DFT results

Ru2HgSi [P4/mmm, No. 123] | GGA-PBE | lowest ω_opt(Γ) (< 0 if imaginary) 96.91 cm^-1
RhCuAl4 [I422, No. 97] | GGA-PBE | lowest ω_opt(Γ) (< 0 if imaginary) 136.1 cm^-1
GaVC2 [P63mc] | GGA-PBEsol | lowest ω_opt(Γ) (< 0 if imaginary) 79.38 cm^-1
Sb2STe2 [R3m, No. 160] | MACE-MPA-0+D3(BJ) (machine-learned potential) | lowest ω_opt(Γ) (< 0 if imaginary) 59.64 cm^-1
Mg3H2Cl4 [I4/mmm, No. 139] | MACE-MPA-0 (machine-learned potential) | lowest ω_opt(Γ) (< 0 if imaginary) 50.28 cm^-1
Cd3SSeTe [Cm, No. 8] | PET-MAD-S 1.6 (machine-learned potential) | lowest ω_opt(Γ) (< 0 if imaginary) 36.20 cm^-1
SrSc2HfGe2 [I4mm] | SevenNet-l3i5 (machine-learned potential) | lowest ω_opt(Γ) (< 0 if imaginary) 71.34 cm^-1
TaW2Mo2 [I4/mmm, No. 139] | GGA-PBE | lowest ω_opt(Γ) (< 0 if imaginary) 109.2 cm^-1